Calculated properties

We ran HSE on KRbAg2O4 [Amm2] (remark: doubtful: it includes the strain energy of another functional's geometry) and found that its mixing energy relative to RbAgO2 and KAgO2 in the Cmcm structure is 4.530 meV per atom.